Computed values

Q: What does r2SCAN+rVV10 give for the etch step *Hf + *OH + HF(g) + H2O(g) → *Hf-F + H2O(g) + H2O(g) (HF turning OH into H2O, with H2O as the proton's relay) on hydroxylated m-HfO2(001) (7.6 bridging OH nm⁻²) (surface unit cell of 1.06 nm²)?
A: The qTS(F) of the reacting atom (Bader) is -0.78 e.

Task: estimate the ωB97M-V/SMD//B3LYP-D4 result for the second transition state in the aqueous cleavage of the Si-N bond of Si(NH2)F2-NHSiH3 (a cluster model of silicon nitride) by HF with H3O⁺ (3 further explicit waters, etchant at 1 mol/L, its parts already together, associative path; at this point: 3 H transfers).
Answer: WBI of the Si–N bond to the leaving group 0.78, IAO atomic charge at the Si centre 1.93 e and leaving-nitrogen IAO charge -1.18 e

Q: What does ωB97M-V//ωB97X-D3(BJ) give for gaseous AgF2 (name: silver difluoride) (remark: not checked against measurements; a ground state's spin is unsure)?
A: The adiabatic IP is 12.25 eV.

Q: What does rev-vdW-DF2 give for monolayer WS2 with an adsorbed Ti_4 cluster (putative global minimum, unreacted with the surface) (remark: the same calculation in r2SCAN+rVV10 missed its lab check)?
A: The energy per atom to break the cluster up completely into isolated adatoms on the surface is 1.48 eV, the ΔE per atom relative to bulk metal is 1.75 eV and the cluster binding energy per atom with respect to atoms in vacuum (> 0 if bound) is 3.64 eV.